DFT results

Q: What does r2SCAN+rVV10 give for the reaction [C6H5FN]* + HfCl4 → Cl* + [C6H5FN]HfCl3 at a full inhibitor layer of FC6H4NH2 (bound by FC6H4NH2 + OH* → C6H5NF* + H2O; 3.3 per nm²) on amorphous HfO2 with 6.7 OH per nm² (1.19 nm² cell) (remark: not checked against measurements; from a constrained structure, not a true saddle; one patch of a glass that a learned potential made; the constraint may raise the top)?
A: The TS energy relative to separated reactants is -0.15 eV and the E$_{a}$ from the adsorbed state is 0.61 eV.

Q: What does optB88-vdW//r2SCAN+rVV10 give for the reaction MoCl5 → MoCl4* + Cl* at a full inhibitor layer of iodoethane (bound by EtI → C2H5* + I*; 1.7 per nm²), less one molecule per cell, on bare TiN(100) (1.78 nm² cell) (remark: not checked against measurements; its electronic state is in doubt; the inhibitors move aside, over an unknown barrier)?
A: The ΔE$_{rxn}$ (separated reactants → adsorbed products) is -5.89 eV.